Simulation summary

Calculations on a (101)-oriented Al2SiS surface (space group I-42d) with r²SCAN yield a surface energy of 0.9 J m⁻².